Calculated properties

PBE+D3(BJ) predicts that rhombohedral ScSbSeTe₂ in R3m has a formation energy of -0.80 eV/atom.
r2SCAN meta-GGA gives monoclinic ordered Zn₀.₅Cd₀.₅Bi₂O₆ in Pm a formation energy of -0.94 eV/atom.
rev-vdW-DF2 predicts that 1T-TaS2 in P-3m1 has a formation energy of -1.18 eV/atom. When TaS2 (hexagonal) is measured, the formation enthalpy is -354 kJ/mol (298 K).
DFT (PBE) gives B1 HfN a formation energy of -1.75 eV/atom. Experimentally, HfN (Fm-3m) has a formation enthalpy of -369.3 kJ/mol (298 K).
r2SCAN meta-GGA predicts that cubic ordered Al₀.₇₅Ga₀.₂₅As in P4̄3m (remark: doubtful: it includes the strain energy of another functional's geometry) has a formation energy of -0.59 eV/atom.
PET-OMat-S (machine-learned potential) predicts that a sheet of WVS4 has a formation energy of -0.87 eV/atom.
PET-OMat-S (machine-learned potential) predicts that orthorhombic CoBr₂Cl in Cmcm (remark: doubtful: it includes the strain energy of another functional's geometry) has a formation energy of -0.60 eV/atom.
DFT (PBEsol) predicts that tetragonal CsZr₂As₂ in I4/mmm has a formation energy of -0.71 eV/atom.
PET-OMAD-S (machine-learned potential) predicts that tetragonal Ti₃Pd₅ in P4/mmm has a formation energy of -0.63 eV/atom.
r2SCAN meta-GGA gives hexagonal CaCu₄Pt in P6̄m2 a formation energy of -0.32 eV/atom.
DFT (PBE) gives Pb3ZrSn2O9 in Amm2 (remark: doubtful: it includes the strain energy of another functional's geometry) a formation energy of -1.66 eV/atom.
PET-OMAD-S (machine-learned potential) predicts that WTiS4 in Imma has a formation energy of -0.95 eV/atom.
r²SCAN+rVV10 predicts that monoclinic ordered WTe₀.₂₅S₀.₇₅Se in Pm has a formation energy of -0.67 eV/atom.
PET-OMAD-S+D3(BJ) (machine-learned potential) predicts that an ultrathin sheet of rhombohedral Zn₂PBr in R3m (1L) has a formation energy of -0.27 eV/atom.
rVV10 gives monoclinic VMo₃Te₂S₆ in Pm a formation energy of -0.71 eV/atom.
PET-OMat-S (machine-learned potential) gives monoclinic ordered In₀.₂₅Ga₀.₃₇₅Al₀.₃₇₅N in Pm a formation energy of -0.67 eV/atom.
r2SCAN meta-GGA gives trigonal ordered Sn₀.₂₅Ge₀.₃₇₅Si₀.₃₇₅ in P3m1 a formation energy of 0.11 eV/atom.
DFT (PBE) gives hexagonal Ti₆BGaSi in P6̄ a formation energy of -0.55 eV/atom.
PET-OMat-S (machine-learned potential) gives LaNiBN in P4/nmm a formation energy of -0.98 eV/atom.
DFT-LDA gives corundum-type In2O3 in R-3c a formation energy of -1.91 eV/atom. Experimentally, it has a formation enthalpy of -925.92 kJ/mol (α, 298 K).
DFT (PBE) gives Ga4AsPSb2 in Pm a formation energy of -0.23 eV/atom.
DFT (PBE) predicts that orthorhombic ordered HgSe₀.₁₂₅S₀.₁₂₅Te₀.₇₅ in Amm2 (remark: doubtful: it includes the strain energy of another functional's geometry) has a formation energy of -0.12 eV/atom.
DFT-LDA gives MnP-type PdSi (remark: doubtful: it includes the strain energy of another functional's geometry) a formation energy of -0.60 eV/atom. Experiment gives PdSi (Pnma) a formation enthalpy of -57.7 kJ/mol (298 K).
DFT (PBE) predicts that orthorhombic Ti₂HfCN₂ in Immm has a formation energy of -1.48 eV/atom.